First-principles data

r²SCAN gives the Hf₂Ti₃Ga₄(10-2) surface (No. 14) a work function φ of 4.1 eV. a hydrogen-like model (on r²SCAN's band mass) predicts that a Pb-on-Bi substitution in Bi₄O₄Se₃ (No. 38) (remark: a hydrogen-like estimate) has a depth of the defect's deepest level from the nearer band edge of 0.00 eV and a dopant acceptor level above the VBM of 0.00 eV. r²SCAN predicts that Zn2BeO3 (Cmc21) has a cell volume per atom of 10 Å3/atom. r²SCAN+U predicts that tavorite-type LiMn(PO₄)F has a highest magnetic moment on any atom of 3.39 μB, a spontaneous magnetization of 0.00 T and an energy of the lowest non-ferromagnetic order relative to the ferromagnetic state of -4 meV per magnetic atom. r²SCAN+rVV10 predicts that SmMoO₄Cl (No. 12) has a formation enthalpy of -2.8 eV/atom. the study of adsorption in HSE06+D4 (starting from r²SCAN+rVV10's structures) predicts that the AgCuSiTe₃(001) surface (No. 11) has a HSE06+D4 adsorption energy of hydrogen of -0.09 eV, a CO adsorption energy (HSE06+D4) of -0.14 eV and a ΔΔE_ads(H − CO) with the D4-corrected HSE06 hybrid functional of 0.05 eV. r²SCAN predicts that P at an interstitial site in ZnBeGe₂N₄ (No. 82) has a change in total magnetic moment of the cell on adding one P atom of 1 μB. r²SCAN predicts that the (110) surface of Bi12GaO20 (I23) has an E_surf of 0.5 J/m2. r²SCAN predicts that Pr₅As₄Te (No. 71) has a ρ of 6.44 g/cc, an energy relative to the most stable decomposition products of 11 meV atom⁻¹ and a density of states at the Fermi level of 0.20 per eV per atom. r²SCAN+rVV10 gives In5P3S3 (Cm) a cell volume per atom of 26 Å3/atom. r²SCAN+rVV10 gives Mg₃HgTe₄ (No. 121) a cell volume per atom of 34 Å3/atom. DD-RSH-CAM with spin-orbit coupling gives SiTe₃ (No. 14) a calculated E_gap of 2.0 eV. r²SCAN+rVV10 gives Ba₁₁Bi₁₀ (No. 71) an average vacancy-set energy of 0.83 eV. r²SCAN predicts that the (101) surface of Ba3SiO5 (I4/mcm) has an E_surf of 0.8 J/m2. r²SCAN gives the Co₄Ga₁₃(11-1) surface (No. 12) (no spin) an E_surf of 0.7 J/m2. r²SCAN gives MgPd₅Se (No. 123) a ρ of 9.44 g/cc, an energy relative to the most stable decomposition products of -14 meV atom⁻¹, an atomisation energy per atom of 3.97 eV/atom and a density of states at the Fermi level of 0.35 per eV per atom. r²SCAN gives ErTiO₃Cl (No. 12) (remark: 4f moments left out) a total magnetic moment per atom of 0.0 μB/atom. B3LYP predicts that PrY₃In₄(AsO₄)₈ (No. 121) (remark: 4f moments left out) has a total magnetic moment per atom of 0.0 μB/atom. DD-r²SCANH with spin-orbit coupling gives Al₂SbP (No. 160) a calculated E_gap of 1.1 eV. band alignment in G0W0 (on r²SCAN's bands) gives the rocksalt lead polonide(100) surface a G0W0 ionization potential of 5.25 eV, a G0W0 electron affinity of 4.52 eV, a VBO for holes coming from InP (G₀W₀, most stable face) of -0.74 eV, a G0W0 barrier min(Φe, Φh) for injection from InP of -0.74 eV and a conduction-band discontinuity ΔEC with respect to InP (one-shot GW, lowest-energy surface) of 0.02 eV. HSE gives α-niobyl phosphate a calculated E_gap of 5.0 eV. r²SCAN predicts that Li2GeO3 (Cmc21) has an ionisation energy of a hydrogen-like donor of 242.4 meV, a donor Bohr radius of 4.8 Å and an effective static dielectric constant seen by a point charge of 6.4. r²SCAN gives B20 rhodium monogermanide (No. 198) a ρ of 9.88 g/cc, an energy relative to the most stable decomposition products of 66 meV atom⁻¹, an atomisation energy per atom of 5.15 eV/atom and a density of states at the Fermi level of 0.15 per eV per atom. Experimentally, RhGe (Pnma) has a density of 9.8 g/cm³. r²SCAN predicts that MnTe₇Se₈O₃₂ (No. 1) has a shear modulus of 26 GPa and a Young's modulus of 62 GPa.